ωB97M-V//ωB97X-D3(BJ) gives the gas-phase reaction CrOBr3⁻ → CrBr3 + O⁻ (remark: not checked against measurements; unsure, as CCSD(T) disagrees) a ΔE_diss(0 K) of 6.80 eV.

ωB97M-V//ωB97X-D3(BJ) gives the gas-phase unimolecular decomposition of the LaFCl2 cation to LaCl2 + F⁺ (remark: not checked against measurements) a ΔE_diss(0 K) of 14.33 eV.